Simulation summary

With r2SCAN+rVV10, we obtain for a sheet of Sn4PtS3Se7 (space group Cm) (1 layer) a hole effective mass mh* harmonically averaged over directions of 0.523 mₑ.
Calculations on a substitutional Pt impurity at the Pd site (PtPd) (site 2 of 3) in La2Pd4Al3Si (space group P-4m2) (1 out of 16) with r2SCAN+SOC yield a ΔE_sub of -0.64 eV.
Calculations on the (0001) surface of Fe4Co (space group P-3m1) (19.2 Å film) with MEAM (force field) yield a γ_surf of 2.14 J/m².
With r2SCANh, we obtain for a neutral In-on-Sc antisite (InSc) (site 2 of 2) in Sc2InN3 (space group C2/c) (cell size N_atoms = 36) a theoretical largest Eg near the Fermi energy of 2.647 eV and a theoretical energy gap between occupied and unoccupied states of 2.647 eV.
Calculations on Sb3Se2 (space group R-3m) with r2SCAN-L yield a DOS near EF (about ±0.4 eV) of 0.515 states/eV per atom.
Calculations on the (100) surface of LiAuS2 (space group C2/m) (10.1 Å film) with HSE06 yield a CBM depth below vacuum of 5.14 eV.
With HSEsol, we obtain for Al2Ge2O7 (space group P21/c) a theoretical minimum vertical band gap of 5.307 eV.
With HSE06, we obtain for a Sc2AuGa3(11-20) slab (space group P3m1) (6.5-Å-thick slab) (remark: doubtful: it includes the strain energy of another functional's geometry) a γ_surf of 1.45 J/m².
With r²SCAN, we obtain for Ti4W4C5 (space group R3m) a cell parameter a of 6.027 Å and a unit cell dimension c of 14.75 Å.
Calculations on MgCu2O4 (space group Imma) with HSE06 yield a DOS near EF (about ±0.4 eV) of 0.078 states/eV per atom, a DOS spin polarization near EF of -2.81 % and a largest atomic spin magnetic moment of 0.771 Bohr magnetons.
With r²SCAN, we obtain for a Zr2CrZn(110) slab (space group P4/mmm) (11.5-Å-thick slab) an average nearest-neighbor distance ⟨dNN⟩ of 2.788 Å, a film thickness measured between the outermost atomic centers of 9.522 Å and a separation of the closest pair of atoms of 2.708 Å.
With HSE06, we obtain for the (110) surface of Hf2MoPd (space group Fm-3m) (6.9 Å film) a theoretical energy band gap of 0.00 eV.
Calculations on ZnTe (space group F-43m) with DD-RSH-CAM yield a theoretical largest Eg near the Fermi energy of 2.500 eV and a theoretical energy gap between occupied and unoccupied states of 2.500 eV. As measured, it has a band gap of 2.26 eV (cubic, 300 K).
Calculations on a D03 Ta3W(110) slab (6.9-Å-thick slab) with MGGAC yield a DOS near EF (about ±0.2 eV) of 1.136 states/eV per atom.
With SevenNet-l3i5 (machine-learned potential), we obtain for Mn2Co2Ni2Au2N (space group Fmmm) a Hill shear modulus of 25.55 GPa, a Hill-averaged Young's modulus of 71.23 GPa, a highest zone-center phonon frequency of the computed cell of 564.1 cm⁻¹, an excess enthalpy over a mechanical mixture of I4/mmm Mn2Ni4Au2N and I4/mmm Mn2Co4Au2N of 10.88 meV/atom, a Voigt-Reuss-Hill Poisson ratio ν_VRH of 0.394 and a longitudinal sound speed in the polycrystalline material of 3.621 km/s.
With PET-OMAD-S (machine-learned potential), we obtain for a neutral Al-on-Cu antisite (AlCu) in TaCuAl2 (space group P4/mmm) (pure-element reservoirs, 32-atom supercell) a formation energy of 0.08 eV.
With r²SCAN, we obtain for Ag substituting for Pd (site 2 of 3) in Sr2Pd4CuGe3 (space group C222) (1 in 12) a cell parameter a of 6.173 Å, a unit-cell parameter b of 6.183 Å, a unit cell dimension c of 10.24 Å, a mean dopant–neighbour distance over the 4 closest atoms of 2.625 Å and a volume change per atom of 0.602 %.
Calculations on a substitutional As impurity at the O site (AsO) (3-fold site) in orthorhombic LaInO3 (1 out of 24) with r2SCAN+D3(BJ)-ATM yield a total spin magnetic moment of the cell of 1 Bohr magnetons and a largest atomic spin magnetic moment of 0.414 Bohr magnetons.
With r²SCAN, we obtain for La4H3FCl8 (space group Imm2) a theoretical energy band gap of 4.50 eV.
Calculations on a substitutional Ge impurity at the As site (GeAs) (site 2 of 2) in Ti3Ni4As4 (space group I-42m) (1 out of 12) with TM yield a theoretical largest Eg near the Fermi energy of 0.715 eV and a theoretical energy gap between occupied and unoccupied states of 0.000 eV.
Calculations on Hf2ZrSe2Te4 (space group P3m1) with r2SCAN+D3(BJ) yield a cell parameter a of 3.909 Å and a unit cell dimension c of 19.76 Å.
Calculations on a neutral Sr vacancy (6-fold site) in Sr4SnO6 (space group R-3c) (44-atom cell) with HSE06 yield a theoretical largest Eg near the Fermi energy of 4.233 eV, a theoretical energy gap between occupied and unoccupied states of 0.038 eV, a total spin magnetic moment of the cell of 2 Bohr magnetons and a largest atomic spin magnetic moment of 0.201 Bohr magnetons.
Calculations on MnPt4Co5 (space group P4/m) with PBEsol yield a magnetic moment per atom of 1.33 μB per atom.
Calculations on a ScZr5Zn4(110) slab (space group P4/mmm) (6.9-Å-thick slab) with PBEsol yield a DOS near EF (about ±0.2 eV) of 1.204 states/eV per atom.
Calculations on Se substituting for Sb (site 1 of 2) in hexagonal GeSb4Te7 (space group P-3m1) (1 in 16) with HSE06 (remark: doubtful: it includes the strain energy of another functional's geometry) yield a ΔE_sub of 1.34 eV.
With r²SCAN, we obtain for a neutral Ni vacancy in Sc4PdNi2Ag (space group R-3m) (32-atom cell, from the pure elements) a formation energy of 1.31 eV.
Calculations on a substitutional Hf impurity at the Sc site (HfSc) in ScNi2Ge2 (space group I4/mmm) (1 out of 5) with PBEsol yield a ΔE_sub of 0.46 eV.
With r²SCAN, we obtain for a substitutional Mg impurity at the Cu site (MgCu) in Cu2ZnGeS3Te (space group Cm) (1 out of 8) a cell parameter a of 7.824 Å, a unit-cell parameter b of 7.774 Å, a unit cell dimension c of 6.749 Å, a mean dopant–neighbour distance over the 4 closest atoms of 2.515 Å and a volume change per atom of 2.714 %.
Calculations on a TaCo2Ga(110) slab (space group Fm-3m) (4.2-Å-thick slab) with PBEsol yield a work function of 4.50 eV.
Calculations on RbTl2TaSe4 (space group I-42m) with r²SCAN yield an absorption edge at α = 10 μm⁻¹ of 2.944 eV, a 589 nm reflectivity of 22.97 %, a 589 nm refractive index of 2.841, an imaginary part of the refractive index at 589 nm of 0.000, a 193 nm refractive index of 1.504 and an imaginary part of the refractive index at 193 nm of 1.788.
Calculations on a neutral Ga vacancy defect (VGa) (site 5 of 5) in Y2PdGa7 (space group P4mm) (cell size N_atoms = 30) with PBEsol yield a DOS near EF (about ±0.4 eV) of 0.305 states/eV per atom.
Calculations on a neutral O vacancy (site 6 of 7) in BaCuP2O7 (space group P-1) (44-atom cell) with r2SCAN+D3(BJ) yield a total spin magnetic moment of the cell of 4 Bohr magnetons and a largest atomic spin magnetic moment of 0.738 Bohr magnetons.